DFT results

compound, space group, method, remark, photon energy at which the direct absorption coefficient reaches 1 μm⁻¹ [eV], computed energy difference ΔE (absorption onset minus band gap) [eV], photon energy at which the direct absorption coefficient reaches 10 μm⁻¹ [eV], α at 589 nm (direct transitions only) [per μm], "ideal solar cell efficiency η (thickness L = 0.5 μm, direct absorption) [%]"
monoclinic BiNbO4, No. 15, r²SCAN shifted to the HSE06 gap, -, 3.76, 0.24, 4.28, 0.00, 0.3
trigonal K2TeF6, No. 159, r²SCAN shifted to the HSE06 gap, -, 6.04, 0.02, 6.25, 0.00, 0.0
triclinic C8H16Mn3N6O16, No. 2, r²SCAN+U+rVV10 shifted to the HSE06 gap, -, 5.33, 1.63, 5.52, 0.00, 0.1
Rb2Ca3Br8, C2/m, r²SCAN+rVV10 shifted to the HSE06 gap, -, 5.90, 0.13, 6.48, 0.00, 0.0
CaMgSi2O6, C2/c, r²SCAN shifted to the HSE06 gap, -, 7.05, 0.68, 8.22, 0.00, 0.0
monoclinic Li6H5F, No. 12, r²SCAN shifted to the HSE06 gap, -, 5.11, 0.15, 5.46, 0.00, 0.0
orthorhombic Eu3GdV4O16, No. 21, r²SCAN shifted to the HSE06 gap, -, 3.52, 0.06, 3.78, 0.00, 1.2
triclinic C24H27N3O8SZn, No. 1, r²SCAN+rVV10 shifted to the HSE06 gap, -, 3.52, 0.03, 3.52, 0.00, 1.2
monoclinic CsNiAsF6, No. 5, r²SCAN+U shifted to the HSE06 gap, -, 5.21, 0.03, 6.66, 0.00, 0.0
rhombohedral K2PbZr3O8, No. 160, r²SCAN shifted to the HSE06 gap, -, 5.11, 0.33, 5.24, 0.00, 0.0
Ce2SCl4, C2/c, r²SCAN+U shifted to the HSE06 gap, -, 4.14, 0.02, 5.58, 0.00, 0.0
orthorhombic TbDyS2Cl2, No. 25, r²SCAN+rVV10 shifted to the HSE06 gap, 4f levels left out, 4.28, 0.51, 4.43, 0.00, 0.0